[DFT-PBE] MoS2, sheet: VBM depth below vacuum = 5.92 eV